DFT results

crystal & symmetry & case & theory & electron affinity (EA) [eV] \\
\hline
BaAg$_2$SiS$_4$ & I222, #23 & (010) surface, terminated by 2 S, with BaAg$_2$Si beneath, from the bulk band edges & hybrid DFT (HSE06) & 3.42 \\
Zn$_3$MnSe$_4$ & I$\bar{4}$2m, #121 & (110) surface, Zn$_2$Se$_2$-terminated, with ZnMnSe$_2$ beneath, from the bulk band edges & DFT (r2SCAN) & 4.01 \\
AlSiSe3 & P-31m & (0001) surface, ending in 3 Se over Si, from the bulk band edges & r2SCAN+rVV10 & 3.93 \\
YCuOSe & P4/nmm, #129 & (001) surface, terminated by a half-occupied layer of Cu, with Se beneath, from the bulk band edges & DFT (r2SCAN) & 3.40 \\
stillwellite-type barium borophosphate & - & (21$\bar{3}$0) surface, terminated by O (out of BO$_2$), with BaPO$_2$ (out of Ba$_2$BP$_2$O$_2$), O, a half-occupied layer of O, BaP, BO (out of BO$_2$), O, 2 O (out of 3 O), O, BO$_2$, BaBPO$_2$ (out of Ba$_2$BP$_2$O$_2$), O, a half-occupied layer of O and BaP beneath, from the bulk band edges & hybrid DFT (HSE06) & 0.53 \\
Sr$_2$VN$_3$ & C2/c, #15 & (001) surface, N-terminated, with Sr beneath, from the bulk band edges & hybrid DFT (HSE06) & 1.94 \\
ordered Mg$_{0.25}$Hg$_{0.5}$Cd$_{0.25}$S & I$\bar{4}$2m, #121 & (001) surface, terminated by a half-occupied layer of Hg, with 2 S beneath, from the bulk band edges & r2SCAN+rVV10 & 4.93 \\
orthorhombic lanthanum disulfide & - & (100) surface, S-terminated, with LaS beneath, from the bulk band edges & DFT (r2SCAN) & 4.40 \\
Ag$_2$MgSiS$_4$ & I$\bar{4}$, #82 & (112) surface, S-terminated, with Ag$_2$MgSi beneath, from the bulk band edges & DFT (r2SCAN) & 4.72 \\
TiSn2O6 & P42/mnm & (110) surface, ending in 3 O over Ti2Sn4O6, from the bulk band edges & hybrid DFT (HSE06) & 5.19 \\
scheelite-type barium molybdate & I4$_1$/a, #88 & (001) surface, terminated by 2 O, with BaMo beneath, from the bulk band edges & hybrid DFT (HSE06) & 2.45 \\
Sr3CaRhO6 & R-3c & (02-21) surface, ending in O (out of SrCaO2) over Sr, from the bulk band edges & DFT (r2SCAN) & 3.08 \\
barium magnesium carbonate & R$\bar{3}$m, #166 & (01$\bar{1}$2) surface, O-terminated, with C, 2 O and BaMg beneath, from the bulk band edges & DFT (r2SCAN) & 2.91 \\
Ca3GeN3 & R-3 & (10-11) surface, ending in Ca over N, from the bulk band edges & DFT (r2SCAN) & 1.85 \\
hexagonal Li3P & P63/mmc & (10-10) surface, ending in half a plane of Li over Li2P, from the bulk band edges & DFT (r2SCAN) & 1.97 \\
SnB$_4$S$_7$ & Pmn2$_1$, #31 & (210) surface, S-terminated, with BS and S beneath, from the bulk band edges & hybrid DFT (HSE06) & 3.13 \\